Calculated properties

At the transition-state theory on rev-vdW-DF2//r2SCAN+rVV10 level, the etch step (*O)2SiF2 + H(g) → (*O)SiHF2 + *O• (H• breaking the Si-O back bond, from the Si side) on α-quartz SiO₂(0001) at a coverage of 9.7 F nm⁻² (simulation box with 1.44 nm² in-plane area) (remark: r2SCAN+rVV10 missed its lab check on barriers; a lower path may exist; semilocal DFT tends to lower or remove radicals' barriers) shows a log10(r/s⁻¹) for barrier crossing per vacant site from the gas at 1 Torr and 25 °C of -27.8, a log10(r/s⁻¹) for barrier crossing per vacant site from the gas at 1 Torr and 250 °C of -13.5 and a log10(r/s⁻¹) for barrier crossing per vacant site from the gas at 1 Torr and 600 °C of -6.0.
At the transition-state theory on r2SCAN+rVV10 level, the reaction Ge-H* + ZnEt2 → Ge-ZnEt* + C2H6 (ligand exchange on a hydrogen-ended surface) on Ge(111) saturated with one H on every outermost Ge atom (slab model with a 1.25 nm² lateral cell) (remark: not checked against measurements) shows a log10(rate/s⁻¹) per free site from the gas at 1 Torr, 100 °C of -7.7, a log10(rate/s⁻¹) per free site from the gas at 1 Torr, 200 °C of -5.8, a log10(rate/s⁻¹) per free site from the gas at 1 Torr, 300 °C of -4.6, a log10(rate/s⁻¹) per free site from the gas at 1 Torr, 400 °C of -3.7, a log10 of the rate constant in s⁻¹ from the adsorbed state at 100 °C of -0.9 and a log10 of the rate constant in s⁻¹ from the adsorbed state at 200 °C of 2.0.
According to transition-state theory on rev-vdW-DF2//r2SCAN+rVV10, the etch step (*O)2(*SiCl)SiCl + Cl2(g) → (*O)2SiCl2 + *SiCl2 (Cl2 breaking the Si-Si dimer bond; O inserted in two of its back bonds) on Cl-terminated Si(100)-(2×1) (one Cl per dimer atom) (simulation box with 1.18 nm² in-plane area) (remark: r2SCAN+rVV10 missed its lab check on barriers; a lower path may exist) has a log10(r/s⁻¹) for barrier crossing per vacant site from the gas at 1 Torr and 25 °C of -6.1, a log10(r/s⁻¹) for barrier crossing per vacant site from the gas at 1 Torr and 250 °C of -2.5, a log10(r/s⁻¹) for barrier crossing per vacant site from the gas at 1 Torr and 600 °C of -0.4, a log10 of the rate constant in s⁻¹ for reaction from the adsorbed state at 25 °C of 1.1 and a log10 of the rate constant in s⁻¹ for reaction from the adsorbed state at 250 °C of 5.5.